Computed values

1. free-standing Hf₀.₅Zr₀.₅O₂ slab (parent phase: antipolar orthorhombic Pbca, orientation: (010), cation layers: 2), indices in the a, b, c = 10.0, 5.2, 5.1 Å setting, Hf/Zr alternating plane by plane, adsorbate-free: PBEsol on r2SCAN+rVV10 geometries (remark: not checked against measurements) bulk energy difference ΔE, parent phase minus monoclinic (P21/c) phase 40.9 meV per cation
2. slab model of the orthorhombic Pca21 ZrO₂ (101) surface (free-standing, 8 cation layers), P ∥ c, 2 × (O → 2 F) per face, 37 Å² cell: LDA on r2SCAN+rVV10 geometries (remark: not checked against measurements) bulk energy difference ΔE, parent phase minus monoclinic (P21/c) phase 40.1 meV per cation
3. a free-standing (112) film of 8 cation layers cut from tetragonal (P42/nmc) HfO2, indexed on a 3.6 × 3.6 × 5.2 Å cell, with 1 × (O replaced by NH) on each face per 36 Å² cell: r2SCAN on r2SCAN+rVV10 geometries (remark: not checked against measurements) bulk energy difference ΔE, parent phase minus monoclinic (P21/c) phase 147.5 meV per cation